[PBEsol on rescaled r2SCAN geometries] one additional C atom incorporated in an amorphous TaN matrix, mean across simulation boxes, uncorrected for zero-point motion (remark: not checked against measurements; a most stable site has a host atom moved to another place, and a lower one may have been missed; an unconverged hop may be higher; leaves out a cell with no converged saddle; for H in metallic glasses such barriers are mostly above the measured ones; a learned potential made the glass): activation energy for diffusion = 4.06 eV
[RPBE on rescaled r2SCAN geometries] one additional F atom incorporated in an amorphous W64B20N16 matrix, mean across simulation boxes, uncorrected for zero-point motion (remark: not checked against measurements; a site's energy may be too low, if the glass itself settled; a most stable site has a host atom moved to another place, and a lower one may have been missed; one hop may have a higher saddle; a cell of the glass isn't fully settled; the settled glass's own saddles weren't calculated, which makes the barrier unsure; an unconverged hop may be higher; leaves out a cell with no converged saddle; for H in metallic glasses such barriers are mostly above the measured ones; a learned potential made the glass): activation energy for diffusion = 3.20 eV
[RPBE on rescaled r2SCAN geometries] one additional H atom incorporated in an amorphous W36Si14N50 matrix, single cell, highest saddle of the easiest percolating path, neighbours W 1.68, N 1.89, N 2.15 Å, no ZPE (remark: not checked against measurements; a site's energy may be too low, if the glass itself settled; for H in metallic glasses such barriers are mostly above the measured ones; a learned potential made the glass): activation energy for diffusion = 1.86 eV
[PBEsol on rescaled r2SCAN geometries] one additional Ar atom incorporated in an amorphous Ti35Al15N50 matrix, in one cell, at the highest saddle of the easiest endless path, with nearby atoms Ti 2.20, Al 2.32, Ti 2.33, N 2.41 Å away, without zero-point energy (remark: not checked against measurements; a most stable site has a host atom moved to another place, and a lower one may have been missed; for H in metallic glasses such barriers are mostly above the measured ones; a learned potential made the glass): activation energy for diffusion = 4.19 eV